MgZnSeTe (space group R3m), Bi_Se defect, 1 out of 16 by HSE06 hybrid DFT (remark: doubtful: it includes the strain energy of another functional's geometry) → energy of substitution 3.56 eV
beta-ZnP2 (space group P21/c), B substituting for Zn (site 1 of 2), 1 in 8 by HSE12 → computed highest occupied to lowest unoccupied eigenvalue gap 0.000 eV
YSO (space group Cmce), neutral V_Y defect, simulation box of 36 atoms by DFT-LDA → computed widest gap in the density of states around E_F 1.164 eV, computed highest occupied to lowest unoccupied eigenvalue gap 0.000 eV
CaNi4Si6 (space group I-42m) by DFT-LDA (remark: doubtful: it includes the strain energy of another functional's geometry) → formation enthalpy -0.40 eV/atom
GeTiTe3 (space group R-3), two-dimensional (2D) nanosheet, 1L by rMS-RPBEl → mean density of states in a window of roughly ±0.2 eV centred on E_F 0.634 states/eV per atom, maximum site-projected spin moment 0.539 Bohr magnetons
Ca4Ir (space group I41/amd), (001) facet, 8.1-Å-thick slab by GGA-PBEsol → mean density of states in a window of roughly ±0.4 eV centred on E_F 0.673 states/eV per atom
Ti4Nb4Zn (space group I4/mmm) by PET-MAD-S 1.6 (machine-learned potential) → average volume per atom 17.2 Å3/atom
In3AsSb2 (space group P1), Mg_In defect (next to 3 As, 2 In and 1 Sb), 1 out of 18 by HSE06 hybrid DFT (remark: doubtful: it includes the strain energy of another functional's geometry) → energy of substitution -0.85 eV